Computed values

When Cu₂LiS₂Se₂Ta [P2] is calculated with SevenNet-0 (machine-learned potential), the shear modulus (Hill average) is 11.24 GPa, the Young's modulus (Hill average) is 28.59 GPa, the highest zone-centre vibration of the computed cell is 388.7 cm⁻¹, the energy of mixing from LiCu2TaSe4 and LiCu2TaS4 in the P-42m structure is -3.122 meV/atom, the Poisson's ratio (Hill average) is 0.271 and the longitudinal speed of sound in a polycrystal is 2.808 km/s. When Zr8Zn4InGa3 [Immm] is calculated with MACE-MPA-0 (machine-learned potential), the shear modulus (Hill average) is 44.88 GPa, the Young's modulus (Hill average) is 116.6 GPa, the highest zone-centre vibration of the computed cell is 212.4 cm⁻¹, the Poisson's ratio (Hill average) is 0.299, the longitudinal speed of sound in a polycrystal is 4.677 km/s and the transverse speed of sound in a polycrystal is 2.505 km/s. We ran PET-OMAD-S (machine-learned potential) on BGa₃P₄ [Pmm2] and found that its shear modulus (Hill average) is 56.76 GPa, its Young's modulus (Hill average) is 141.4 GPa, its Poisson's ratio (Hill average) is 0.246, its Vickers hardness (empirical estimate) is 8.571 GPa, its longitudinal speed of sound in a polycrystal is 6.442 km/s and its transverse speed of sound in a polycrystal is 3.741 km/s. When Ag₂Al₂Y [P4/nmm] is calculated with PET-OMAD-S (machine-learned potential), the shear modulus (Hill average) is 28.74 GPa, the Young's modulus (Hill average) is 77.77 GPa, the elastic constant C11 is 104.6 GPa, the elastic constant C12 is 71.63 GPa, the elastic constant C13 is 82.63 GPa and the elastic constant C33 is 115.1 GPa.